{"compound": "SnGeN2", "space_group": "#46", "system": "aluminum-for-tin substitution, 1 in 8", "method": "r2SCAN", "lattice constant a [Å]": 5.632, "lattice constant b [Å]": 7.740, "lattice constant c [Å]": 5.083, "mean distance from the doped site to its 3 nearest neighbours [Å]": 1.922, "change in volume per atom [%]": -0.649}
{"compound": "Ni2PAsS2", "space_group": "#4", "method": "PET-OMat-S (machine-learned potential)", "lowest optical phonon at the zone centre (negative if imaginary) [cm⁻¹]": 121.0}
{"compound": "Ti2SiGe", "space_group": "#12", "system": "(100) surface, 8.7 Å film", "method": "LDA", "density of states within about 0.2 eV of the Fermi level [states/eV per atom]": 0.722}
{"compound": "RuNbO4", "space_group": "#65", "method": "PBEsol", "lattice constant a [Å]": 6.494, "lattice constant b [Å]": 6.596, "lattice constant c [Å]": 3.093, "density [g/cm³]": 6.465, "mean distance to the nearest neighbour [Å]": 1.997, "shortest distance between two atoms [Å]": 1.991}
{"compound": "Fe3Co2Ni", "space_group": "P4/mmm", "system": "Au substituting for Ni, 1 in 4", "method": "PBE", "density of states within about 0.4 eV of the Fermi level [states/eV per atom]": 0.883, "spin polarisation near the Fermi level [%]": -59.78, "largest spin moment on one atom [μB]": 2.726}
{"compound": "RuCoGeSi", "space_group": "#4", "system": "(100) surface, 9.3 Å film", "method": "PBE", "net moment [μB per atom]": 0.00}
{"compound": "Al2O3", "system": "(100)-oriented slab, about 12 Å thick", "method": "PBE", "lattice constant a [Å]": 2.950, "lattice constant b [Å]": 5.689, "mean distance to the nearest neighbour [Å]": 1.802, "height between the outermost atoms [Å]": 9.673}
{"compound": "LaNi2Si2", "system": "(100)-oriented slab, about 8 Å thick (on the ordered crystal's own axes), with Y for the outermost La", "method": "PBE", "work function [eV]": 4.03}
{"compound": "delta-TaNi3", "system": "(100) surface, 4.2 Å film", "method": "SevenNet-0 (machine-learned potential)", "surface energy [J/m²]": 1.77}
{"compound": "CdTe", "system": "(10-10)-oriented slab, about 12 Å thick, with S for the outermost Te", "method": "PBE0@PBE", "calculated smallest direct gap [eV]": 2.313}
{"compound": "Heusler LiAg2Sn", "system": "hafnium-for-tin substitution, 1 in 8", "method": "r2SCAN", "substitution energy [eV]": 1.74}
{"compound": "TiN", "system": "oxygen-for-nitrogen substitution, 1 in 16", "method": "PBEsol", "lattice constant a [Å]": 4.210, "mean distance from the doped site to its 6 nearest neighbours [Å]": 2.197, "change in volume per atom [%]": 0.315}
{"compound": "HfTi3", "space_group": "#44", "method": "WC", "density of states within about 0.4 eV of the Fermi level [states/eV per atom]": 1.182}
{"compound": "BiSbSeTe2", "space_group": "#1", "system": "neutral selenium vacancy (next to 2 Bi and 1 Sb), 30-atom cell", "method": "PBE+D3(BJ)", "mean outward shift of the defect site's first shell of neighbours [Å]": -0.126, "largest shift of a host atom [Å]": 0.386}
{"compound": "Cr3FeO6", "space_group": "R3", "system": "neutral Li interstitial, 40-atom cell", "method": "PBEsol", "net spin moment of the cell [μB]": 7, "largest spin moment on one atom [μB]": 3.444}
{"compound": "KCl", "space_group": "#221", "system": "barium-for-potassium substitution, 1 in 16", "method": "RPBE", "net spin moment of the cell [μB]": 0.994, "largest spin moment on one atom [μB]": 0.317}
{"compound": "CrAlB3", "space_group": "#8", "method": "PBEsol", "calculated band gap [eV]": 0.00}
{"compound": "W6C5", "space_group": "C2/m", "method": "r2SCAN", "volume [Å³ per atom]": 11.0}
{"compound": "ZnCr2O4", "space_group": "I41/amd", "method": "PBE", "largest spin moment on one atom [μB]": 2.346}
{"compound": "Ba3Sr2Ta2Nb2O15", "space_group": "#156", "system": "neutral native niobium interstitial, 24-atom cell", "method": "PBE", "remark": "doubtful", "net spin moment of the cell [μB]": 1.085, "largest spin moment on one atom [μB]": 0.291}
{"compound": "Li6SbAs", "space_group": "#166", "system": "(10-10) surface, 6.5 Å film", "method": "PBEsol", "electron affinity [eV]": 2.87}
{"compound": "ScCuSi", "space_group": "#157", "method": "PBEsol", "lattice constant a [Å]": 6.334, "lattice constant c [Å]": 3.916}
{"compound": "RhCo4Ni2", "space_group": "R3m", "method": "SevenNet-l3i5 (machine-learned potential)", "volume [Å³ per atom]": 11.5}
{"compound": "wurtzite MgTe", "system": "(10-10) surface, 15.8 Å film", "method": "SCAN", "ionization potential [eV]": 6.06}